Calculated properties

HSE06 run on Pb2SeI2 [R-3m] finished: theoretical bandgap = 1.86 eV
r²SCAN+U run on CaCu2V2O8 [P2_1/c] finished: theoretical bandgap = 1.30 eV
HSE06 run on Cs12FeIr3F28 [Immm] finished: theoretical bandgap = 0.11 eV
r2SCAN run on ZrPtAl [P-62m] finished: theoretical bandgap = 0.00 eV